Simulation summary

rev-vdW-DF2//r2SCAN+rVV10 run on Si(100) slab with I surface coverage of 13.5 atoms per square nanometre, built from the bare p(2×2) surface with buckled dimers, reaction I(g) → I(surface), 1.18 nm² slab cell (remark: r2SCAN+rVV10 missed its lab check on metals; a rebuilt layer, which a real surface needn't reach) finished: mean energy change of the reaction on going from zero to this coverage = -2.08 eV
RPBE//r2SCAN+rVV10 run on clean (110) surface of rutile-phase SnO₂ following HF adsorption to a coverage of 0.8 molecules/nm², reaction HF(g) → HF(surface, split or whole), 1.29 nm² slab cell (remark: not checked against measurements; sensitive to the slab's thickness) finished: mean energy change of the reaction on going from zero to this coverage = -1.49 eV
rev-vdW-DF2//r2SCAN+rVV10 run on niobium (110) surface, bare before adsorption, with 6.5 × 10¹⁴ N atoms/cm² adsorbed, reaction N(g) → N(surface), 0.92 nm² slab cell (remark: r2SCAN+rVV10 missed its lab check; a rebuilt layer, which a real surface needn't reach) finished: mean energy change of the reaction on going from zero to this coverage = -7.84 eV
rev-vdW-DF2//r2SCAN+rVV10 run on GaN(101̄0) with one fluorine (F) on each top Ga and one H on each top N, in which 6.1 N per nm² are replaced by 3 F each, reaction N(surface) + 3 HF(g) → 3 F(surface) + NH3(g), 0.99 nm² slab cell (remark: not checked against measurements) finished: mean energy change of the reaction on going from zero to this coverage = -1.54 eV, average ΔE of reaction over the coverage range from 4.1 per nm² to the present coverage = -2.01 eV
RPBE//r2SCAN+rVV10 run on TiSi₂(C54)(001), rearranged from the bare surface, at 11.5 adsorbed O per nm², reaction O(g) → O(surface), 1.57 nm² slab cell (remark: not checked against measurements; a rebuilt layer, which a real surface needn't reach; r2SCAN+rVV10's magnetism here may be an artefact) finished: mean energy change of the reaction on going from zero to this coverage = -6.42 eV
HSE06//r2SCAN+rVV10 run on rearranged form of bare monoclinic ZrO2(001), after adsorbing 5.6 HBr per nm², reaction HBr(g) → HBr(surface, split or whole), 1.07 nm² cell (remark: not checked against measurements; a rebuilt layer, which a real surface needn't reach) finished: mean energy change of the reaction on going from zero to this coverage = -1.29 eV, average ΔE of reaction over the coverage range from 2.8 per nm² to the present coverage = -0.83 eV
rev-vdW-DF2//r2SCAN+rVV10 run on initially bare Au(111), after adsorbing 13.7 F per nm², reaction F(g) → F(surface), 0.87 nm² cell (remark: r2SCAN+rVV10 missed its lab check; a rebuilt layer, which a real surface needn't reach) finished: mean energy change of the reaction on going from zero to this coverage = -2.75 eV
rev-vdW-DF2//r2SCAN+rVV10 run on O/Si₀.₅Ge₀.₅(100)-p(2×2) (buckled dimers) at 3.3 O nm⁻², from the clean surface, reaction O(g) → O(surface), 1.23 nm² slab cell (remark: r2SCAN+rVV10 missed its lab check on metals; a rebuilt layer, which a real surface needn't reach; one random arrangement of the alloy) finished: mean energy change of the reaction on going from zero to this coverage = -6.86 eV
r2SCAN+rVV10 run on O-adsorbed ZrN(100) (θ = 14.3 O/nm², initially adsorbate-free surface), reaction 1/2 O2(g) → O(surface), 0.84 nm² slab cell (remark: not checked against measurements; a rebuilt layer, which a real surface needn't reach; the slab may be too thin) finished: mean energy change of the reaction on going from zero to this coverage = -3.95 eV, average ΔE of reaction over the coverage range from 9.5 per nm² to the present coverage = -3.40 eV
r2SCAN+rVV10 run on initially bare rutile-phase GeO₂(110) with O replaced by Br (2 Br per O) at an areal density of 3.7 O nm⁻², reaction O(surface) + 2 HBr(g) → 2 Br(surface) + H2O(g), 1.07 nm² slab cell (remark: not checked against measurements; a rebuilt layer, which a real surface needn't reach; sensitive to the slab's thickness; this coverage is unstable against its neighbours, or a lower structure was missed) finished: mean energy change of the reaction on going from zero to this coverage = -0.66 eV, average ΔE of reaction over the coverage range from 2.8 per nm² to the present coverage = 0.66 eV
HSE06//r2SCAN+rVV10 run on (2×1)-reconstructed Ge(100) with one H on every dimer atom after H→F exchange of 6.3 per nm², reaction H(surface) + HF(g) → F(surface) + H2(g), 1.28 nm² slab cell (remark: r2SCAN+rVV10 missed its lab check on metals) finished: mean energy change of the reaction on going from zero to this coverage = -0.08 eV, average ΔE of reaction over the coverage range from 4.7 per nm² to the present coverage = 0.04 eV
rev-vdW-DF2//r2SCAN+rVV10 run on initially bare monoclinic HfO2(-111), after replacing 6.9 O per nm² by 2 Br each, reaction O(surface) + 2 HBr(g) → 2 Br(surface) + H2O(g), 1.31 nm² cell (remark: not checked against measurements; a rebuilt layer, which a real surface needn't reach) finished: mean energy change of the reaction on going from zero to this coverage = -0.54 eV, average ΔE of reaction over the coverage range from 5.3 per nm² to the present coverage = 0.28 eV